crystal & case & method & remark & result \\
\hline
amorphous ternary oxide containing gallium and zinc in a mole ratio of 2 to 1 & O atom (bonded to 1 Ga and 3 Zn; 3.51 Å from the defect) at interstitial H (charge +1; as a hydroxyl; nearest metals Ga at 2.4 Å, Zn at 2.5 Å, Ga at 2.6 Å, Ga at 3.0 Å and Ga at 3.1 Å) & HSE06 on r²SCAN geometries & such values missed their lab check; a learned potential made the glass; the sign means little, as η is near 1 & ¹⁷O quadrupolar coupling constant C_Q 2.95 MHz \\
amorphous In$_2$O$_3$ & O atom (bonded to 3 In; 3.58 Å from the defect) at an O vacancy holding two H (charge 0; as two H on metals; the missing O was bonded to 3 In; nearest metals In at 2.2 Å, In at 2.3 Å, In at 2.4 Å, In at 3.2 Å and In at 3.2 Å) & LAK on r²SCAN geometries & such values missed their lab check; a learned potential made the glass & ¹⁷O quadrupolar coupling constant C_Q 4.20 MHz \\
amorphous ternary oxide containing indium and gallium in a mole ratio of 1 to 2 & O atom (bonded to 1 In and 2 Ga; 2.92 Å from the defect) at interstitial H (charge +1; as a hydroxyl; nearest metals Ga at 2.5 Å, In at 2.6 Å, Ga at 2.7 Å, Ga at 2.8 Å and In at 3.2 Å) & HSE06 on r²SCAN geometries & such values missed their lab check; a learned potential made the glass & ¹⁷O quadrupolar coupling constant C_Q 5.28 MHz \\
amorphous InGaZnO$_4$ & O atom (neighbours Ga at 1.77 Å (which has 4 O), Ga at 1.82 Å (4 O); 3.6 Å from the defect) at an O vacancy with one H 2.1 Å away (charge -1; as H on metal; the missing O was bonded to 1 Ga and 2 Zn; the metals nearest to the vacant site are Zn at 1.4 Å, Ga at 1.6 Å, Zn at 2.8 Å, Zn at 3.4 Å and Zn at 3.6 Å) & r2SCAN & such values missed their lab check; a learned potential made the glass; metals trap two of the electrons, and in HSE06 such forms are almost never as stable as charge +1; the sign means little, as η is near 1 & ¹⁷O quadrupolar coupling constant C_Q -4.69 MHz; asymmetry parameter of the nuclear quadrupole interaction 0.93 \\
In-Ga-Zn oxide (amorphous, 2:3:1 metal atomic ratio) & O atom (bonded to 1 In and 2 Ga at 1.80 to 2.15 Å), defect-free, quenched sample 3 & LAK on r²SCAN geometries & such values missed their lab check; a learned potential made the glass & ¹⁷O quadrupolar coupling constant C_Q 3.86 MHz \\
In-Ga-Zn oxide (amorphous, 5:1:6 metal atomic ratio) & O atom (bonded to 2 In and 2 Zn; 3.52 Å from the defect) at interstitial H (charge +1; as a hydroxyl; nearest metals Zn at 2.4 Å, In at 2.5 Å, In at 2.6 Å, In at 2.7 Å and In at 3.0 Å) & LAK on r²SCAN geometries & such values missed their lab check; a learned potential made the glass; the structure isn't a minimum in HSE06 & ¹⁷O quadrupolar coupling constant C_Q 3.13 MHz \\
amorphous ternary oxide containing gallium and zinc in a mole ratio of 1 to 5 & O atom (bonded to 2 Ga and 1 Zn; 2.88 Å from the defect) at an O vacancy holding one H (charge +1; as H on metal; the missing O was bonded to 2 Ga and 1 Zn; nearest metals Ga at 1.9 Å, Ga at 2.0 Å, Zn at 2.6 Å, Zn at 3.0 Å and Zn at 3.4 Å) & LAK on r²SCAN geometries & such values missed their lab check; a learned potential made the glass & ¹⁷O quadrupolar coupling constant C_Q -3.80 MHz \\
amorphous ternary oxide containing gallium and zinc in a mole ratio of 1 to 1 & O atom (bonded to 1 Ga and 3 Zn; to 1 Ga and 2 Zn without the defect; 3.03 Å from the defect) at an O vacancy with one H 3.9 Å away (charge -1; as H on metal; the missing O was bonded to 3 Ga; the metals nearest to the vacant site are Ga at 1.3 Å, Ga at 1.5 Å, Zn at 1.8 Å, Zn at 3.2 Å and Zn at 3.3 Å) & HSE06 on r²SCAN geometries & such values missed their lab check; a learned potential made the glass; metals trap two of the electrons & ¹⁷O quadrupolar coupling constant C_Q 4.19 MHz \\
amorphous ternary oxide containing indium and gallium in a mole ratio of 1 to 5 & O atom (bonded to 2 In and 1 Ga at 1.84 to 2.06 Å), defect-free, quenched sample 4 & LAK on r²SCAN geometries & such values missed their lab check; a learned potential made the glass & ¹⁷O quadrupolar coupling constant C_Q 4.63 MHz \\
In-Ga-Zn oxide (amorphous, 10:1:1 metal atomic ratio) & O atom (bonded to 1 In, 1 Ga and 1 Zn at 1.80 to 2.12 Å), defect-free, quenched sample 6 & LAK on r²SCAN geometries & such values missed their lab check; a learned potential made the glass & ¹⁷O quadrupolar coupling constant C_Q 4.99 MHz \\
In-Ga-Zn oxide (amorphous, 1:4:1 metal atomic ratio) & O atom (bonded to 3 Ga; 3.98 Å from the defect) at an O vacancy (charge +2; the missing O was bonded to 1 In and 2 Ga; nearest metals In at 1.8 Å, Ga at 2.2 Å, Ga at 2.5 Å, In at 3.2 Å and Ga at 3.5 Å) & r2SCAN & such values missed their lab check; a learned potential made the glass; includes a lasting rearrangement of the glass & ¹⁷O quadrupolar coupling constant C_Q 5.49 MHz; asymmetry parameter of the nuclear quadrupole interaction 0.05 \\
amorphous In-Ga oxide (In:Ga = 2:1) & O atom (bonded to 1 In and 2 Ga at 1.85 to 2.11 Å), defect-free, quenched sample 5 & LAK on r²SCAN geometries & such values missed their lab check; a learned potential made the glass & ¹⁷O quadrupolar coupling constant C_Q 5.05 MHz \\